compound & symmetry & theory & remark & highest zone-center phonon [cm-1] \\
\hline
MgZr2Si & P4/mmm & SG4 & without LO-TO splitting & 333 \\
SSe$_{2}$Sn$_{2}$Te & P3m1 & rev-vdW-DF2 & without LO-TO splitting & 269 \\
C$_{4}$GeSi$_{5}$ & I$\bar{4}$ & r2SCAN & without LO-TO splitting & 775 \\
Al$_{5}$Hf & Cmmm & HSE06 & without LO-TO splitting & 325 \\